Simulation summary

Within RPBE//rev-vdW-DF2, the reaction CCHCH2CO* + O* → CCHCHCO* + OH* on Ru(0001) is found to have an activation barrier from the separately adsorbed reactants of 1.31 eV.

the Langmuir–Hinshelwood step Zn(C₂H₅)₂F* + MoF₅* → Mo(C₂H₅)F₅* + Zn(C₂H₅)F* on Mo(110) was studied in RPBE//rev-vdW-DF2 (remark: a bond is so stretched that an adsorbate may be little more than its pieces; the barrier may be far too high, as the path may not begin at the reactant's lowest pose; only an estimate, as no saddle converged; a reactant or product has no intact minimum), where its activation barrier from the separately adsorbed reactants equals 1.16 eV.